DFT results

## MgZn3Se4 in P-43m, Bi on Zn's site, an ordered alloy
DD-RSH-CAM results
remark: a lower state may be missing; a further charge may be stable
q_max (stable charge states): 2 e
lowest stable defect charge state: -1 e

## CdTe, As substitutional on Te (As_Te)
HSE06 results
remark: a further charge may be stable; not checked against measurements
q_max (stable charge states): 0.00 e
lowest stable defect charge state: -1 e

## MgSe8Zn7 in #216, Au interstitial (Au_i), alloy with ordered site occupancies
DD-RSH-CAM results
remark: a lower state may be missing; this method missed its lab check
q_max (stable charge states): 1 e
lowest stable defect charge state: -1 e

## alpha-quartz GeO2 in #152, Be substitutional on Ge (Be_Ge)
DD-RSH-CAM results
remark: the carriers may be the host's own; a charge may not be stable
q_max (stable charge states): 4 e

## Dy2O3 in #206, As substitutional on O (As_O)
r²SCAN with HSE06 band edges results
remark: a charge may not be stable; the carriers may be the host's own; a further charge may be stable; this method missed its lab check
q_max (stable charge states): 7 e

## GaAl3P4 in P-43m, Hf on Ga's site, an ordered alloy
DD-RSH-CAM results
remark: a further charge may be stable; this method missed its lab check
q_max (stable charge states): 1 e
lowest stable defect charge state: 0.00 e

## zircon (O4SiZr), Ni substitutional on Si (Ni_Si)
HSE06 results
remark: a charge may not be stable; the carriers may be the host's own; this method missed its lab check
q_max (stable charge states): 2 e
lowest stable defect charge state: -3 e

## Al8As7Sb in #216, Hf substitutional on Al (Hf_Al), ordered alloy, 16e, As×4 at 2.48 Å on average
r²SCAN with HSE06 band edges results
remark: a further charge may be stable; this method missed its lab check
q_max (stable charge states): 1 e
lowest stable defect charge state: 0.00 e

## AlAs4In3 in #215, K substitutional on Al (K_Al), alloy with ordered site occupancies
r²SCAN+rVV10 with HSE06 band edges results
remark: a charge may not be stable
q_max (stable charge states): 1 e

## zinc-blende AlP in F-43m, Se on P's site
HSE06 results
remark: a further charge may be stable; this method missed its lab check
q_max (stable charge states): 1 e
lowest stable defect charge state: 0.00 e

## hexagonal CdSe, Fe interstitial (Fe_i)
HSE06 results
remark: a lower state may be missing; a further charge may be stable; this method missed its lab check
q_max (stable charge states): 2 e
lowest stable defect charge state: 0.00 e